Simulation summary

Task: estimate the r²SCAN+D4 result for a neutral In vacancy (site 6 of 6) in In3N2As (Cm) (36-atom cell).
Answer: electronic density of states near the Fermi level (within about 0.4 eV) 0.105 states/eV per atom

Task: estimate the HSE06 result for a neutral Ag_Pd center (next to 6 Ag, 4 Pd and 2 Sn) in Ag5 Pd6 Sn1 (P2/m, no. 10) (24-atom cell).
Answer: electronic density of states near the Fermi level (within about 0.4 eV) 0.210 states/eV per atom

Q: What does r²SCAN+rVV10 give for Pb1 Ru2 Sn3 (Fmm2, no. 42)?
A: The electronic density of states near the Fermi level (within about 0.4 eV) is 0.650 states/eV per atom and the mixing energy relative to RuSn₂ and RuPb₂ in the I4/mcm structure is 14.04 meV atom⁻¹.

Q: What does PBEsol give for Y3Sc3IrTe2 (P31m)?
A: The electronic density of states near the Fermi level (within about 0.4 eV) is 1.004 states/eV per atom.

Q: What does AM05 give for a neutral V_As center (4-fold site) in Ag1 As3 Ca2 Cu4 (P4̄m2, no. 115) (30-atom cell)?
A: The electronic density of states near the Fermi level (within about 0.4 eV) is 0.314 states/eV per atom.

Q: What does r²SCAN give for a Pb_Bi center in Bi1 Mo1 Ti4 (C2/m, no. 12) (1 in 6)?
A: The electronic density of states near the Fermi level (within about 0.4 eV) is 0.782 states/eV per atom.

Q: What does HSE06 give for Ba1 Ga4 Ir2 Pd1 (R3̄m, no. 166) (remark: doubtful)?
A: The electronic density of states near the Fermi level (within about 0.4 eV) is 0.293 states/eV per atom.

Q: What does PBEsol give for Ni5 Ta1 (P2/m, no. 10)?
A: The electronic density of states near the Fermi level (within about 0.4 eV) is 0.900 states/eV per atom, the Hill shear modulus is 101.8 GPa, the VRH Young's modulus is 267.1 GPa, the Poisson's ratio from the Hill-averaged bulk and shear moduli is 0.312, the speed of sound (longitudinal, polycrystalline) is 5.689 km s⁻¹ and the polycrystalline shear wave velocity is 2.972 km s⁻¹.

Task: estimate the r²SCAN result for a C_P center in Fe1 Hf1 P1 (Pnma, no. 62) (1 in 8).
Answer: electronic density of states near the Fermi level (within about 0.4 eV) 0.621 states/eV per atom

Task: estimate the N12 result for a Re_W center in Al1 O4 W1 (Cmmm, no. 65) (1 in 4) (remark: doubtful: the cells may differ in a second way, such as a distortion that only some of them made, so their differences needn't come from the stated change).
Answer: electronic density of states near the Fermi level (within about 0.4 eV) 0.117 states/eV per atom, spin polarization around the Fermi energy 16.88 % and maximum local spin moment 0.569 μB

Task: estimate the HLE17 result for Rh2NiSe6 (P-1).
Answer: electronic density of states near the Fermi level (within about 0.4 eV) 0.433 states/eV per atom

Task: estimate the r²SCAN+SOC result for a neutral V_Ta center (next to 8 Ta) in Nb3 Ta10 (P1̄, no. 2) (26-atom cell).
Answer: electronic density of states near the Fermi level (within about 0.4 eV) 1.207 states/eV per atom